r2SCAN+rVV10 with spin–orbit coupling run on interstitial Ni inside the layer in free-standing monolayer 2H-MoSe2 (remark: the same atoms are lower as another defect; such values missed their lab check) finished: (−1/0) charge transition level above the VBM = 1.54 eV, (−1/0) charge transition level below the CBM = -0.08 eV, ε(0/-1) vs. vacuum = -3.94 eV